clean GaSb(110) with adsorbed H2S, adsorbed without dissociation, 0.63/nm²
functional: r²SCAN+rVV10
q_ads (Bader, net): 0.03 e
adsorption-induced change in vacuum level, ΔE_vac: -0.14 eV

SiCl2CH3 adsorbed on Si-terminated t-MoSi2(112)
functional: rev-vdW-DF2
remark: some starts fell apart, so it may be short-lived
total net Bader charge summed over the adsorbate atoms: -0.14 e
work-function difference between the surface with and without the adsorbate, one adsorbate per 1.24 nm²: 0.13 eV
ω_max of the adsorbate (harmonic): 3032 cm^-1

atomic P adsorbed on Al/Co-terminated CoAl(110)
functional: rev-vdW-DF2
total net Bader charge summed over the adsorbate atoms: -0.64 e
work-function difference between the surface with and without the adsorbate, one adsorbate per 0.91 nm²: 0.09 eV
ω_max of the adsorbate (harmonic): 344 cm^-1

AlHI adsorbed on Al/Rh-terminated RhAl(110)
functional: rev-vdW-DF2
remark: a bond is so stretched that an adsorbate may be little more than its pieces
total net Bader charge summed over the adsorbate atoms: 0.79 e
work-function difference between the surface with and without the adsorbate, one adsorbate per 1.01 nm²: 0.09 eV
ω_max of the adsorbate (harmonic): 1748 cm^-1

AlMe2(OiPr) adsorbed on TiN(111), with a full layer of NH in the places of the next N, adsorbed without dissociation, 1.08/nm²
functional: r²SCAN+rVV10
remark: an idealized termination
q_ads (Bader, net): 0.04 e
change in surface work function due to the adsorbate: 1.20 eV

COS adsorbed on the clean Ir(111) surface, adsorbed without dissociation, 0.98/nm²
functional: r²SCAN+rVV10
remark: at best metastable, as a reacted form is lower in r2SCAN+rVV10
q_ads (Bader, net): -0.33 e
change in surface work function due to the adsorbate: -0.23 eV

MoOCl4 adsorbed on Mo(110) precovered with 10.7 O per nm², 1.12 nm² cell
functional: rev-vdW-DF2
remark: the layer rearranges into a higher form than its reference, and a lower one may exist; a pose with a barely broken bond is lower; an adsorbed state may be short-lived; it may split as it lands; the layer has a lower arrangement that the search missed
total net Bader charge summed over the adsorbate atoms: -1.35 e
ΔΦ (after minus before adsorption): 0.29 eV
ω_max of the adsorbate (harmonic): 608 cm^-1

EtOH adsorbed on a free sheet of graphene, adsorbed without dissociation, 0.77/nm²
functional: r²SCAN+rVV10
q_ads (Bader, net): -0.01 e
change in surface work function due to the adsorbate: 0.24 eV